formula  symmetry  case  theory  remark  result
LuTiSbO₆  P312, No. 149  -  DFT-LDA  doubtful  directionally averaged hole effective mass (harmonic mean) 2.341 m_0
PdAu₅  Cmmm, No. 65  using the NiAu₅ cell parameters  DFT (PBEsol)  -  frequency of the lowest Γ-point optical mode (negative values denote imaginary frequencies) 86.15 cm⁻¹